G0W0@ωB97X-D3(BJ)//ωB97X-D3(BJ) predicts that gaseous FeCp(CO) (name: carbonyl(cyclopentadienyl)iron) (remark: not checked against measurements) has a binding energy of occupied level 13 counted down from the HOMO, degenerate levels counted once of 13.2 eV, a binding energy of occupied level 14 counted down from the HOMO, degenerate levels counted once of 13.3 eV, a binding energy of occupied level 15 counted down from the HOMO, degenerate levels counted once of 13.6 eV, a binding energy of occupied level 16 counted down from the HOMO, degenerate levels counted once of 13.8 eV, a binding energy of occupied level 17 counted down from the HOMO, degenerate levels counted once of 15.2 eV and a binding energy of occupied level 18 counted down from the HOMO, degenerate levels counted once of 15.4 eV.

G0W0@ωB97X-D3(BJ)//ωB97X-D3(BJ) gives gaseous CuCp(NH3) (name: ammine(cyclopentadienyl)copper) (remark: not checked against measurements) a binding energy of occupied level 13 counted down from the HOMO, degenerate levels counted once of 25.7 eV and a binding energy of occupied level 14 counted down from the HOMO, degenerate levels counted once of 29.5 eV.

G0W0@ωB97X-D3(BJ)//ωB97X-D3(BJ) gives gaseous SiCl3(iPr-amd) (name: trichloro(N,N'-diisopropylacetamidinato)silane) a binding energy of occupied level 13 counted down from the HOMO, degenerate levels counted once of 14.0 eV, a binding energy of occupied level 14 counted down from the HOMO, degenerate levels counted once of 14.1 eV, a binding energy of occupied level 15 counted down from the HOMO, degenerate levels counted once of 14.5 eV, a binding energy of occupied level 16 counted down from the HOMO, degenerate levels counted once of 15.0 eV, a binding energy of occupied level 17 counted down from the HOMO, degenerate levels counted once of 15.5 eV and a binding energy of occupied level 18 counted down from the HOMO, degenerate levels counted once of 16.0 eV.

G0W0@ωB97X-D3(BJ)//ωB97X-D3(BJ) gives gaseous ZrCpF3 (name: (cyclopentadienyl)trifluorozirconium) (remark: not checked against measurements) a binding energy of occupied level 13 counted down from the HOMO, degenerate levels counted once of 34.5 eV and a binding energy of occupied level 14 counted down from the HOMO, degenerate levels counted once of 39.1 eV.

G0W0@ωB97X-D3(BJ)//ωB97X-D3(BJ) gives gaseous WO(NMe2) (name: (dimethylamido)oxotungsten) (remark: not checked against measurements) a binding energy of occupied level 13 counted down from the HOMO, degenerate levels counted once of 14.6 eV, a binding energy of occupied level 14 counted down from the HOMO, degenerate levels counted once of 15.9 eV, a binding energy of occupied level 15 counted down from the HOMO, degenerate levels counted once of 16.2 eV, a binding energy of occupied level 16 counted down from the HOMO, degenerate levels counted once of 16.7 eV, a binding energy of occupied level 17 counted down from the HOMO, degenerate levels counted once of 20.8 eV and a binding energy of occupied level 18 counted down from the HOMO, degenerate levels counted once of 23.7 eV.

G0W0@ωB97X-D3(BJ)//ωB97X-D3(BJ) gives gaseous BCl(NMe2) (name: chloro(dimethylamido)boron) (remark: not checked against measurements) a binding energy of occupied level 13 counted down from the HOMO, degenerate levels counted once of 21.7 eV, a binding energy of occupied level 14 counted down from the HOMO, degenerate levels counted once of 23.6 eV, a binding energy of occupied level 15 counted down from the HOMO, degenerate levels counted once of 25.3 eV and a binding energy of occupied level 16 counted down from the HOMO, degenerate levels counted once of 28.7 eV.

G0W0@ωB97X-D3(BJ)//ωB97X-D3(BJ) gives gaseous RuF4 (name: ruthenium tetrafluoride) (remark: not checked against measurements) a binding energy of occupied level 13 counted down from the HOMO, degenerate levels counted once of 18.0 eV, a binding energy of occupied level 14 counted down from the HOMO, degenerate levels counted once of 18.3 eV, a binding energy of occupied level 15 counted down from the HOMO, degenerate levels counted once of 18.8 eV, a binding energy of occupied level 16 counted down from the HOMO, degenerate levels counted once of 19.0 eV, a binding energy of occupied level 17 counted down from the HOMO, degenerate levels counted once of 36.3 eV and a binding energy of occupied level 18 counted down from the HOMO, degenerate levels counted once of 37.0 eV.

G0W0@ωB97X-D3(BJ)//ωB97X-D3(BJ) predicts that gaseous Hf(NMe2)(OEt) (name: (dimethylamido)(ethoxo)hafnium) (remark: not checked against measurements) has a binding energy of occupied level 13 counted down from the HOMO, degenerate levels counted once of 16.2 eV, a binding energy of occupied level 14 counted down from the HOMO, degenerate levels counted once of 20.2 eV, a binding energy of occupied level 15 counted down from the HOMO, degenerate levels counted once of 23.0 eV, a binding energy of occupied level 16 counted down from the HOMO, degenerate levels counted once of 24.0 eV, a binding energy of occupied level 17 counted down from the HOMO, degenerate levels counted once of 27.2 eV and a binding energy of occupied level 18 counted down from the HOMO, degenerate levels counted once of 30.1 eV.